BaAgSbSe3 (P21/m), Pb substituting for Sb, 1 in 4 by r2SCAN meta-GGA → lattice constant a 8.849 angstrom, lattice constant b 4.288 angstrom, lattice constant c 9.584 angstrom, ⟨d$_{NN}$⟩ (dopant site, 6-fold coordination) 3.054 angstrom, change in average atomic volume 3.487 %
ordered CoGa$_{0.75}$Al$_{0.25}$ (P4/mmm) by HISS → calculated energy band gap 0.0 eV
Al$_2$CaO$_6$Si (Cc), Sn-for-Al substitution (SnAl) (6-fold site), 1-in-8 replacement by HISS → calculated largest gap near E$_F$ 4.189 eV, calculated energy of the lowest unoccupied state relative to the highest occupied state 1.562 eV, net μ$_{spin}$ per cell 1 μ_B, maximum local spin moment 0.242 μ_B
Au$_4$GaSc$_2$Zn (R-3m) by DFT (PBEsol) → lowest zone-center optical phonon frequency (negative if imaginary) 37.59 1/cm
Cu3Au-type Ir$_3$Ta, Pt-for-Ir substitution (PtIr), 1-in-24 replacement by HSE06 hybrid DFT → N(E) within ~0.4 eV of E$_F$ 0.224 states/eV per atom
V5Cr (Cmmm), (100) surface, 6.2 Å film by DFT (PBEsol) → work function Φ 4.9 eV
EuSn$_2$Zn$_2$(100) (P4/nmm), thickness t = 4.5 Å by DFT (PBEsol) → surface energy 0.7 J/m^2
Cs$_2$MnSnTe$_4$(001) (Fddd), thickness t = 6.3 Å by HISS → calculated energy band gap 2.2 eV
Sc6AlSn (P4/mmm), Cd substituting for Sn, 1 in 4 by DFT (PBEsol) → N(E) within ~0.4 eV of E$_F$ 1.372 states/eV per atom
PtS$_2$Se$_2$Te (P1) by HSE06+D3(BJ) → cell volume per atom 22 Å3/atom
FH$_2$K$_3$(100) (Immm), thickness t = 7.7 Å by DFT-LDA → valence band maximum below the vacuum level 3.3 eV
S$_6$SnTiV (R3), two-dimensional (2D) nanosheet, 2-layer by vdW-DF3-opt1 → calculated energy band gap 0.0 eV
CoMn$_4$Pt (P2$_1$/m) by PET-OMat-S (machine-learned potential) → compression modulus 107 GPa
1T-TaTe$_2$ (P-3m1), two-dimensional (2D) nanosheet, 2-layer by r²SCAN+D3(BJ) → N(E) within ~0.2 eV of E$_F$ 0.583 states/eV per atom
MnTa$_3$(110) (P4/mmm), thickness t = 4.4 Å by HISS+SOC (remark: doubtful: it includes the strain energy of another functional's geometry) → surface energy 3.3 J/m^2
karelianite (O$_3$V$_2$), Mg-for-vanadium substitution (Mg$_\text{V}$), 25% Mg doping by r²SCAN+SOC → N(E) within ~0.4 eV of E$_F$ 0.463 states/eV per atom, net μ$_{spin}$ per cell 4.999 μ_B, maximum local spin moment 1.671 μ_B, largest single-atom μ$_{orb}$ (magnitude) 0.035 μ_B